Formula & Space group & Case & Theory & Result \\
\hline
La3Ge7 & Cmmm & - & r2SCAN & plasma frequency 3.76 eV; root-mean-square Fermi velocity 5.45 ×10⁵ m/s; resistivity–mean free path product (ρλ) 21.0 ×10⁻¹⁶ Ω m²; lowest plasma frequency ω_p 2.29 eV; largest principal value of ω_p 4.38 eV; resistivity scaling figure of merit ρλ for the best axis 15.2 ×10⁻¹⁶ Ω m² \\
Mg6Sb2PN & Fm-3m & - & r2SCAN & energy above the hull (EAH) 65 meV/atom; cohesive energy per atom 3.00 eV/atom; density 3.73 g/cm3; ΔH_f (incl. SOC) -0.648 eV/atom \\
Sc2AuSi2 & P4/mbm & - & r2SCAN & mean ε2 over 800–2500 nm (interband only, no Drude term) 23 \\
Ca4SnSb & P4/mmm & antimony-121 Mössbauer spectra & r2SCAN & antimony isomer shift referenced to InSb 1.77 mm/s; quadrupolar coupling constant at the Sb nucleus 0.46 mm/s; principal component of the electric field gradient at the antimony site -1.04 ×10²¹ V/m²; EFG asymmetry parameter η at the Sb site 0.00 \\